Simulation summary

PBE0-D3(BJ)//ωB97X-D3(BJ) predicts that gaseous RuOI (name: iodooxoruthenium) (remark: not checked against measurements; a ground state's spin is unsure; lacks the spin-orbit correction) has a vertical ionization energy of 9.11 eV.
r2SCAN-D4//ωB97X-D3(BJ) predicts that gaseous CH3CO (name: acetyl radical) (remark: not checked against measurements) has a vertical ionization energy of 8.56 eV and an anion vertical detachment energy of 0.55 eV.